Calculated properties

formula, symmetry, system, method, static permittivity
Ti2Ba3O7, No. 42, under uniaxial strain of -2.25% in the [010] direction, r²SCAN, 28.4
Au2SiS3, No. 9, -, r²SCAN, 9.4